Simulation summary

atomic Si adsorbed on Si-terminated tetragonal WSi2(112) precovered with 12.9 O per nm², 1.24 nm² cell
functional: rev-vdW-DF2
remark: the surface itself rearranges; the layer rearranges into a higher form than its reference, and a lower one may exist; may include a further rebuilding of the surface
nearest-neighbor distance from adsorbate Si to surface Si: 2.30 Å
closest Si(ads)–W(surf) contact: 2.92 Å